Computed values

Q: What does r²SCAN+rVV10//rev-vdW-DF2 give for the Co(CH2CHCH2)(CO)3 + H2O2 reaction Co(CH2CHCH2)(CO)3(g) + 3 H2O2(g) → Co(s) + 3 CO2(g) + 3 CO(g) + 11/2 H2(g) (remark: this method missed its lab check, putting depositions too far uphill)?
A: The ΔE_elec of reaction is -5.13 eV, the reaction Gibbs energy at 200 °C with all gaseous species at partial pressures of 1 bar is -10.71 eV, the reaction Gibbs energy at 300 °C with all gaseous species at partial pressures of 1 bar is -11.63 eV and the reaction Gibbs energy at 400 °C with all gaseous species at partial pressures of 1 bar is -12.55 eV.

Task: estimate the rev-vdW-DF2 result for the reaction Ni(tmeda)Cl2(g) + 3/2 [Al(N(CH3)2)3]2(g) → NiAl(s) + 2 Al(N(CH3)2)2Cl(g) + tmeda(g) + 5 CH3NCH2(g) + 5/2 H2(g) (tmeda: tetramethylethylenediamine) (remark: this method missed its lab check, putting depositions too far uphill).
Answer: ΔE_elec of reaction 7.16 eV, reaction Gibbs energy at 200 °C with all gaseous species at partial pressures of 1 bar -0.34 eV, reaction Gibbs energy at 300 °C with all gaseous species at partial pressures of 1 bar -1.68 eV and reaction Gibbs energy at 400 °C with all gaseous species at partial pressures of 1 bar -3.02 eV

Task: estimate the RPBE//rev-vdW-DF2 result for the reaction WCl5(g) + 5/2 H2(g) → W(s) + 5 HCl(g) (remark: this method missed its lab check, putting depositions too far uphill).
Answer: ΔE_elec of reaction 0.53 eV, reaction Gibbs energy at 200 °C with all gaseous species at partial pressures of 1 bar -0.47 eV, reaction Gibbs energy at 300 °C with all gaseous species at partial pressures of 1 bar -0.68 eV and reaction Gibbs energy at 400 °C with all gaseous species at partial pressures of 1 bar -0.89 eV

Task: estimate the RPBE//rev-vdW-DF2 result for the reaction TiCpCl3(g) + 7/4 N2H4(g) → TiN(s) + CpH(g) + 3/4 N2(g) + 3 HCl(g) + NH3(g) (remark: this method missed its lab check, putting depositions too far uphill).
Answer: ΔE_elec of reaction -0.14 eV, reaction Gibbs energy at 200 °C with all gaseous species at partial pressures of 1 bar -2.52 eV, reaction Gibbs energy at 300 °C with all gaseous species at partial pressures of 1 bar -2.91 eV and reaction Gibbs energy at 400 °C with all gaseous species at partial pressures of 1 bar -3.30 eV

Task: estimate the r²SCAN+rVV10//rev-vdW-DF2 result for the reaction Ni(EtCp)2(g) + 5 H2(g) → Ni(s) + 7 C2H4(g) (remark: this method missed its lab check, putting depositions too far uphill).
Answer: ΔE_elec of reaction 1.69 eV, reaction Gibbs energy at 200 °C with all gaseous species at partial pressures of 1 bar 0.62 eV, reaction Gibbs energy at 300 °C with all gaseous species at partial pressures of 1 bar 0.29 eV and reaction Gibbs energy at 400 °C with all gaseous species at partial pressures of 1 bar -0.01 eV

Q: What does r²SCAN+rVV10//rev-vdW-DF2 give for the reaction Mo((CH3)3CN)2Cl2(g) + 1/2 Si2H6(g) → Mo(s) + 2 CH3C(CH2)CH3(g) + SiCl2(g) + 5/2 H2(g) + N2(g) (remark: this method missed its lab check, putting depositions too far uphill)?
A: The ΔE_elec of reaction is 3.20 eV, the reaction Gibbs energy at 200 °C with all gaseous species at partial pressures of 1 bar is -0.73 eV, the reaction Gibbs energy at 300 °C with all gaseous species at partial pressures of 1 bar is -1.43 eV and the reaction Gibbs energy at 400 °C with all gaseous species at partial pressures of 1 bar is -2.14 eV.

Task: estimate the RPBE//rev-vdW-DF2 result for the reaction MoI4(g) + NH3(g) → MoN(s) + 3/2 H2(g) + 2 I2(g) (remark: this method missed its lab check, putting depositions too far uphill).
Answer: ΔE_elec of reaction 1.64 eV, reaction Gibbs energy at 200 °C with all gaseous species at partial pressures of 1 bar 0.72 eV, reaction Gibbs energy at 300 °C with all gaseous species at partial pressures of 1 bar 0.60 eV and reaction Gibbs energy at 400 °C with all gaseous species at partial pressures of 1 bar 0.48 eV

Task: estimate the optB88-vdW//rev-vdW-DF2 result for the reaction Ti(C6H6)2(g) + 2 SiCl4(g) + 7 H2(g) → TiSi2(s) + C6H6(g) + 3 C2H4(g) + 8 HCl(g) (remark: this method missed its lab check, putting depositions too far uphill).
Answer: ΔE_elec of reaction 5.53 eV, reaction Gibbs energy at 200 °C with all gaseous species at partial pressures of 1 bar 3.84 eV, reaction Gibbs energy at 300 °C with all gaseous species at partial pressures of 1 bar 3.39 eV and reaction Gibbs energy at 400 °C with all gaseous species at partial pressures of 1 bar 2.96 eV

Task: estimate the r²SCAN+rVV10//rev-vdW-DF2 result for the TiF4/SiH3CH3 process 5 TiF4 (gas) + 13 SiH3CH3 (gas) -> Ti5Si3 (solid) + 10 SiH2F2 (gas) + 3 H2 (gas) + 13 CH4 (gas) (remark: this method missed its lab check, putting depositions too far uphill).
Answer: ΔE_elec of reaction -6.90 eV, reaction Gibbs energy at 200 °C with all gaseous species at partial pressures of 1 bar -9.75 eV, reaction Gibbs energy at 300 °C with all gaseous species at partial pressures of 1 bar -10.48 eV and reaction Gibbs energy at 400 °C with all gaseous species at partial pressures of 1 bar -11.22 eV

Task: estimate the rev-vdW-DF2 result for the reaction 7/4 TiI4(g) + 4 Si2Cl6(g) → TiSi(s) + 3/4 TiCl4(g) + 7 SiCl3I(g) (remark: this method missed its lab check, putting depositions too far uphill).
Answer: ΔE_elec of reaction 0.49 eV, reaction Gibbs energy at 200 °C with all gaseous species at partial pressures of 1 bar -0.94 eV, reaction Gibbs energy at 300 °C with all gaseous species at partial pressures of 1 bar -1.20 eV and reaction Gibbs energy at 400 °C with all gaseous species at partial pressures of 1 bar -1.45 eV

Task: estimate the rev-vdW-DF2 result for the reaction Ni(EtCp)2(g) + SiH3N(CH3)2(g) → NiSi(s) + 2 cyclo[C(CHCH3)CHCHCHCH](g) + CH3NCH2(g) + 3 H2(g) (remark: this method missed its lab check, putting depositions too far uphill).
Answer: ΔE_elec of reaction 1.71 eV, reaction Gibbs energy at 200 °C with all gaseous species at partial pressures of 1 bar -1.35 eV, reaction Gibbs energy at 300 °C with all gaseous species at partial pressures of 1 bar -1.87 eV and reaction Gibbs energy at 400 °C with all gaseous species at partial pressures of 1 bar -2.41 eV

Task: estimate the RPBE//rev-vdW-DF2 result for the reaction Ti(CH3)Cl3(g) + 7/2 [AlH(CH3)2]2(g) → TiAl(s) + 3 Al(CH3)3(g) + 3 Al(CH3)2Cl(g) + 7/2 H2(g) (remark: this method missed its lab check, putting depositions too far uphill).
Answer: ΔE_elec of reaction 1.14 eV, reaction Gibbs energy at 200 °C with all gaseous species at partial pressures of 1 bar -2.56 eV, reaction Gibbs energy at 300 °C with all gaseous species at partial pressures of 1 bar -3.27 eV and reaction Gibbs energy at 400 °C with all gaseous species at partial pressures of 1 bar -3.98 eV